First-principles data

[ωB97M-V//ωB97X-D3(BJ)] gas-phase abstraction Ir(EtCp)(cod) + CH3 → Ir(cyclo[C(CH2CH2)CHCHCHCH])(cod) + CH4, cod: 1,5-cyclooctadiene (remark: this method missed its lab check on transition metals' reaction enthalpies): ΔH_rxn at 298 K = -15.3 kJ/mol, Gibbs free energy of reaction at 100 °C and 1 bar = -14.9 kJ/mol, Gibbs free energy of reaction at 200 °C and 1 bar = -14.9 kJ/mol, Gibbs free energy of reaction at 300 °C and 1 bar = -14.8 kJ/mol, Gibbs free energy of reaction at 400 °C and 1 bar = -14.7 kJ/mol
[PBE0-D3(BJ)] gas-phase reaction Al(N(CH3)2)2(iPr-amd) → AlH(N(CH3)2)(iPr-amd) + CH3NCH2, iPr-amd: N,N'-diisopropylacetamidinate (remark: not checked against measurements): enthalpy of reaction at 298 K = 175.1 kJ/mol, reaction entropy change, ΔSr, at 298 K and 1 bar = 177 J/(mol K)
[PW6B95-D3(BJ)//ωB97X-D3(BJ)] the gas-phase oxidative addition RhCl(PF3) + SiH2Cl2 → RhH(SiHCl2)Cl(PF3) (remark: the same calculation in ωB97M-V missed its lab check on transition metals' reaction enthalpies): ΔH_rxn at 298 K = -185.7 kJ/mol
[PBE0-D3(BJ)//ωB97X-D3(BJ)] Ta(CH3)3Cl2 + BH3 → TaH(CH3)3Cl + BH2Cl (gas-phase ligand exchange) (remark: not checked against measurements): ΔH_rxn at 298 K = 78.5 kJ/mol
[ωB97M(2)//PBE0-D3(BJ)] the gas-phase reaction SiI3OC(CH3)(CHC(CH3)(O)) → CH3CCC(CH3)O + SiI3OH (remark: not checked against measurements): enthalpy of reaction at 298 K = 142.8 kJ/mol
[ωB97M(2)//PBE0-D3(BJ)] the gas-phase reaction Lu(OtBu)3 → Lu(OH)(OtBu)2 + Me2C=CH2 (remark: not checked against measurements): enthalpy of reaction at 298 K = 69.7 kJ/mol
[ωB97M(2)//PBE0-D3(BJ)] the gas-phase reaction WOF4 + SiH4 → W(O)HF3 + SiH3F (remark: not checked against measurements): enthalpy of reaction at 298 K = 11.0 kJ/mol
[PW6B95-D3(BJ)//ωB97X-D3(BJ)] the gas-phase protolysis HfCl4 + H2O2 → Hf(OOH)Cl3 + HCl (remark: the same calculation in ωB97M-V missed its lab check on transition metals' reaction enthalpies): ΔH_rxn at 298 K = 3.7 kJ/mol
[PBE0-D3(BJ)] the gas-phase reaction Ta(NEt)(OtBu)3 → Ta(NEt)(OH)(OtBu)2 + Me2C=CH2 (remark: not checked against measurements): enthalpy of reaction at 298 K = 81.0 kJ/mol, ΔS(298 K, 1 bar) for the reaction = 189 J/(mol K)
[r2SCAN-D4//ωB97X-D3(BJ)] the gas-phase insertion WH2Cp2 + SiCl2 → WH(SiHCl2)Cp2 (remark: the same calculation in ωB97M-V missed its lab check on transition metals' reaction enthalpies): ΔH_rxn at 298 K = -214.3 kJ/mol
[ωB97M-V//PBE0-D3(BJ)] the gas-phase reaction SnMe3(NHMe) → SnHMe3 + HN=CH2 (remark: not checked against measurements): enthalpy of reaction at 298 K = 102.6 kJ/mol, ΔG_rxn at 298 K and 1 bar = 60 kJ/mol, ΔG_rxn at 500 K and 1 bar = 30 kJ/mol, ΔG_rxn at 700 K and 1 bar = 0.0 kJ/mol
[PBE0-D3(BJ)] the gas-phase reaction TaCl4(O2CH) → TaHCl4 + CO2 (remark: not checked against measurements): enthalpy of reaction at 298 K = 113.8 kJ/mol, ΔS(298 K, 1 bar) for the reaction = 160 J/(mol K)
[PBE0-D3(BJ)//ωB97X-D3(BJ)] homogeneous gas-phase protolytic reaction between IrH(CO)4 and HCOOH producing Ir(HCOO)(CO)4 and H2 (remark: the same calculation in ωB97M-V missed its lab check on transition metals' reaction enthalpies): ΔH_rxn at 298 K = 62.9 kJ/mol
[ωB97M(2)//PBE0-D3(BJ)] gas-phase reaction SiMe(OMe)3 + NH3 → Si(NH2)(OMe)3 + CH4: enthalpy of reaction at 298 K = -65.3 kJ/mol
[ωB97M-V//ωB97X-D3(BJ) (ωB97X-V for some structures)] the gas-phase oxidative addition Ru(C6H6) + CH3OH → RuH(C6H6)(CH3O) (remark: this method missed its lab check on transition metals' reaction enthalpies): ΔH_rxn at 298 K = -143.6 kJ/mol, Gibbs free energy of reaction at 100 °C and 1 bar = -80.6 kJ/mol, Gibbs free energy of reaction at 200 °C and 1 bar = -63.1 kJ/mol, Gibbs free energy of reaction at 300 °C and 1 bar = -45.8 kJ/mol, Gibbs free energy of reaction at 400 °C and 1 bar = -28.5 kJ/mol
[PW6B95-D3(BJ)//ωB97X-D3(BJ)] gas-phase reaction SiCl3(CH2CH2CH3) + cyclo[NHSiH2NHSiH2] → SiCl2(CH2CH2CH3)(cyclo[NSiH2NHSiH2]) + HCl, second reactant: a molecular model of a silazane ring of two Si; surface modeled: silicon nitride (remark: not checked against measurements; a structure keeps a stray imaginary mode): ΔH_rxn at 298 K = -0.4 kJ/mol